When an H atom (neighbours In at 1.77 Å (which has 5 O), Zn at 1.85 Å (4 O); nearest O at 2.27 and 2.48 Å) at interstitial H (charge -1; as H on metal; nearest metals In at 1.8 Å, Zn at 1.9 Å, In at 2.8 Å, Zn at 2.9 Å and In at 2.9 Å) in amorphous In-Zn mixed oxide with a molar In-to-Zn ratio of 5:1 is calculated with r2SCAN (remark: such values missed their lab check, which had only other elements; a learned potential made the glass; usually not the lowest form at this charge), the C_Q(²H) is 0.073 MHz and the ηQ is 0.04. When an H atom (neighbours Ga at 1.65 Å (which has 4 O), Zn at 1.72 Å (3 O); nearest O at 2.53 and 2.58 Å) at an O vacancy with one H 2.0 Å away (charge -1; as H on metal; the missing O was bonded to 1 In and 2 Ga; the metals nearest to the vacant site are In at 1.5 Å, Ga at 2.0 Å, Ga at 2.6 Å, Zn at 3.3 Å and Ga at 3.4 Å) in In-Ga-Zn oxide (amorphous, 2:3:1 metal atomic ratio) is calculated with HSE06 on r2SCAN geometries (remark: such values missed their lab check, which had only other elements; a learned potential made the glass; it may ionize in a larger cell; metals trap two of the electrons, and in HSE06 such forms are almost never as stable as charge +1), the C_Q(²H) is 0.087 MHz and the ηQ is 0.14. We ran LAK on r2SCAN geometries on an H atom (neighbours Ga at 1.60 Å (which has 3 O); nearest O at 2.73 and 2.82 Å) at an O vacancy holding one H (charge +1; as H on metal; the missing O was bonded to 1 In, 1 Ga and 1 Zn; nearest metals Ga at 1.8 Å, Zn at 2.3 Å, In at 2.6 Å, Ga at 3.2 Å and Zn at 3.3 Å) in In-Ga-Zn oxide (amorphous, 1:2:1 metal atomic ratio) (remark: such values missed their lab check, which had only other elements; a learned potential made the glass) and found that its C_Q(²H) is 0.068 MHz and its ηQ is 0.02. When an H atom (of a hydroxyl; nearest O at 0.984 and 1.92 Å; its O has Ga at 1.95 Å (which has 4 O), Zn at 2.23 Å (5 O), In at 2.42 Å (5 O)) at an O vacancy holding two H (charge +2; as one H on metal and a hydroxyl; the missing O was bonded to 1 In, 1 Ga and 1 Zn; nearest metals Ga at 2.0 Å, In at 2.2 Å, Zn at 2.2 Å, Ga at 3.2 Å and Ga at 3.8 Å) in In-Ga-Zn oxide (amorphous, 1:4:1 metal atomic ratio) is calculated with HSE06 on r2SCAN geometries (remark: such values missed their lab check, which had only other elements; a learned potential made the glass), the C_Q(²H) is 0.237 MHz and the ηQ is 0.04. We ran r2SCAN on an H atom (neighbours Zn at 1.70 Å (which has 3 O), Ga at 1.73 Å (4 O); nearest O at 2.35 and 2.50 Å) at interstitial H (charge -1; as H on metal; nearest metals Zn at 1.7 Å, Ga at 1.7 Å, Ga at 2.6 Å, Ga at 2.6 Å and Ga at 3.3 Å) in amorphous Ga-Zn mixed oxide with a molar Ga-to-Zn ratio of 5:1 (remark: such values missed their lab check, which had only other elements; a learned potential made the glass; usually not the lowest form at this charge) and found that its C_Q(²H) is 0.055 MHz and its ηQ is 0.40. We ran HSE06 on r2SCAN geometries on an H atom (neighbours Ga at 1.57 Å (which has 4 O), Ga at 2.07 Å (3 O); nearest O at 2.36 and 2.46 Å) at an O vacancy holding one H (charge -1; as H on metal; the missing O was bonded to 3 Ga; nearest metals Ga at 1.4 Å, Ga at 1.7 Å, Ga at 2.1 Å, Ga at 3.1 Å and Ga at 3.5 Å) in amorphous Ga₂O₃ (remark: such values missed their lab check, which had only other elements; a learned potential made the glass; metals trap two of the electrons) and found that its C_Q(²H) is 0.073 MHz and its ηQ is 0.23. When an H atom (neighbours Zn at 1.68 Å (which has 4 O), Zn at 1.80 Å (3 O); nearest O at 2.28 and 2.40 Å; H at 1.286 Å) at two interstitial H from a split H2 (charge 0; as one H on metal and a hydroxyl; the metals nearest to either H are Zn at 1.7 Å, Zn at 1.8 Å, Ga at 2.3 Å, Zn at 2.5 Å and In at 2.7 Å) in In-Ga-Zn oxide (amorphous, 1:3:6 metal atomic ratio) is calculated with HSE06 on r2SCAN geometries (remark: such values missed their lab check, which had only other elements; a learned potential made the glass; the sign means little, as η is near 1), the C_Q(²H) is -0.050 MHz and the ηQ is 0.89. We ran LAK on r2SCAN geometries on an H atom (of a hydroxyl; nearest O at 0.974 and 2.22 Å; its O has Ga at 1.87 Å (which has 4 O), Zn at 2.08 Å (4 O), Zn at 2.20 Å (4 O)) at interstitial H (charge +1; as a hydroxyl; nearest metals Zn at 2.5 Å, Ga at 2.5 Å, Zn at 2.6 Å, Zn at 2.9 Å and Zn at 3.1 Å) in amorphous Ga-Zn oxide (Ga:Zn = 1:2) (remark: such values missed their lab check, which had only other elements; a learned potential made the glass) and found that its C_Q(²H) is 0.274 MHz and its ηQ is 0.01. When an H atom (of a hydroxyl; nearest O at 0.962 and 2.61 Å; its O has Zn at 1.93 Å (which has 4 O), Zn at 2.00 Å (5 O)) at interstitial H (charge -1; as a hydroxyl; nearest metals Zn at 2.4 Å, Zn at 2.5 Å, In at 2.9 Å, Zn at 3.0 Å and In at 3.1 Å) in amorphous In-Zn oxide (In:Zn = 1:2) is calculated with HSE06 on r2SCAN geometries (remark: such values missed their lab check, which had only other elements; a learned potential made the glass; it may ionize in a larger cell; metals trap two of the electrons, and in HSE06 such forms are almost never as stable as charge +1; includes a lasting rearrangement of the glass), the C_Q(²H) is 0.320 MHz and the ηQ is 0.02. When an H atom (neighbours Zn at 1.71 Å (which has 3 O), In at 1.99 Å (4 O), In at 2.13 Å (5 O); nearest O at 2.74 and 2.84 Å) at an O vacancy holding one H (charge +1; as H on metal; the missing O was bonded to 2 In and 2 Zn; nearest metals Zn at 1.9 Å, In at 2.1 Å, In at 2.2 Å, Zn at 2.3 Å and Zn at 3.0 Å) in amorphous In-Zn mixed oxide with a molar In-to-Zn ratio of 1:1 is calculated with HSE06 on r2SCAN geometries (remark: such values missed their lab check, which had only other elements; a learned potential made the glass), the C_Q(²H) is -0.042 MHz and the ηQ is 0.87. We ran r2SCAN on an H atom (neighbours Ga at 1.60 Å (which has 4 O), Zn at 1.79 Å (3 O); nearest O at 2.38 and 2.43 Å) at an O vacancy holding two H (charge 0; as two H on metals; the missing O was bonded to 2 Ga and 2 Zn; nearest metals Zn at 1.7 Å, Ga at 2.0 Å, Ga at 2.2 Å, Zn at 2.4 Å and Zn at 3.5 Å) in amorphous Ga-Zn mixed oxide with a molar Ga-to-Zn ratio of 2:1 (remark: such values missed their lab check, which had only other elements; a learned potential made the glass) and found that its C_Q(²H) is 0.090 MHz and its ηQ is 0.03. When an H atom (of a hydroxyl; nearest O at 1.023 and 1.54 Å; its O has In at 2.24 Å (which has 5 O), In at 2.25 Å (6 O), In at 2.26 Å (5 O)) at an O vacancy holding two H (charge +2; as one H on metal and a hydroxyl; the missing O was bonded to 2 In and 2 Zn; nearest metals In at 1.9 Å, Zn at 2.1 Å, Zn at 2.2 Å, In at 2.6 Å and Zn at 3.7 Å) in In-Ga-Zn oxide (amorphous, 5:1:3 metal atomic ratio) is calculated with r2SCAN (remark: such values missed their lab check, which had only other elements; a learned potential made the glass), the C_Q(²H) is 0.144 MHz and the ηQ is 0.03. When an H atom (neighbours In at 1.72 Å (which has 4 O); nearest O at 2.44 and 2.89 Å) at an O vacancy holding two H (charge 0; as two H on metals; the missing O was bonded to 2 In and 1 Ga; nearest metals Ga at 1.9 Å, In at 2.0 Å, In at 2.1 Å, In at 3.4 Å and In at 3.8 Å) in amorphous In-Ga mixed oxide with a molar In-to-Ga ratio of 2:1 is calculated with LAK on r2SCAN geometries (remark: such values missed their lab check, which had only other elements; a learned potential made the glass; the structure isn't a minimum in HSE06; includes a lasting rearrangement of the glass), the C_Q(²H) is 0.060 MHz and the ηQ is 0.11. We ran r2SCAN on an H atom (of a hydroxyl; nearest O at 1.002 and 1.62 Å; its O has Ga at 1.84 Å (which has 4 O), Ga at 1.95 Å (4 O)) at an O vacancy holding two H (charge +2; as one H on metal and a hydroxyl; the missing O was bonded to 3 Ga; nearest metals Ga at 1.8 Å, Ga at 2.1 Å, Ga at 2.1 Å, Ga at 3.1 Å and Ga at 3.6 Å) in amorphous In-Ga mixed oxide with a molar In-to-Ga ratio of 1:5 (remark: such values missed their lab check, which had only other elements; a learned potential made the glass) and found that its C_Q(²H) is 0.183 MHz and its ηQ is 0.11. When an H atom (of a hydroxyl; nearest O at 0.976 and 1.74 Å; its O has Zn at 1.94 Å (which has 4 O), Zn at 1.95 Å (3 O)) at interstitial H (charge -1; as a hydroxyl; nearest metals Zn at 2.5 Å, Zn at 2.6 Å, Ga at 2.6 Å, Zn at 2.7 Å and Zn at 3.0 Å) in In-Ga-Zn oxide (amorphous, 5:1:6 metal atomic ratio) is calculated with LAK on r2SCAN geometries (remark: such values missed their lab check, which had only other elements; a learned potential made the glass; it may ionize in a larger cell; metals trap two of the electrons, and in HSE06 such forms are almost never as stable as charge +1; includes a lasting rearrangement of the glass), the C_Q(²H) is 0.250 MHz and the ηQ is 0.03. When an H atom (of a hydroxyl; nearest O at 0.983 and 1.81 Å; its O has Ga at 2.04 Å (which has 5 O), In at 2.19 Å (6 O), In at 2.27 Å (4 O)) at interstitial H (charge -1; as a hydroxyl; nearest metals Ga at 2.5 Å, Ga at 2.6 Å, Ga at 2.6 Å, In at 2.8 Å and In at 2.8 Å) in In-Ga-Zn oxide (amorphous, 3:2:1 metal atomic ratio) is calculated with LAK on r2SCAN geometries (remark: such values missed their lab check, which had only other elements; a learned potential made the glass; it may ionize in a larger cell; metals trap two of the electrons, and in HSE06 such forms are almost never as stable as charge +1; includes a lasting rearrangement of the glass), the C_Q(²H) is 0.234 MHz and the ηQ is 0.04.